First-principles data

Within MS-PBEl, Ca2CdZn2Te5 [I-4m2, tetragonal] is found to have a hole mass (harmonic mean over directions) of 0.500 m_e.

Within AM05, Sr6STeSe4 [C2/m, monoclinic] is found to have a hole mass (harmonic mean over directions) of 0.431 m_e.